{"formula": "monoclinic GeSiP₂O", "sg": "Cc", "xc": "DFT (r2SCAN)", "m_e* [m₀]": 0.40}